Al2SeTe2 monolayer, α-In2Se3 structure, selenium-aluminum-tellurium-aluminum-tellurium from the bottom, polar initial geometry, 4-coordinated metal lower and 6-coordinated metal upper, then relaxed by r²SCAN+rVV10 (remark: not checked against measurements; another form is lower than the polar one) -> r(Al–Se) at the 4-coordinate Al site 2.51 angstrom, r(Al–Te) at the 4-coordinate Al site 2.53 angstrom, minimum Al–Te distance for 6-fold coordinated Al 2.68 angstrom, max. Al-Te distance (Al CN = 6) 2.86 angstrom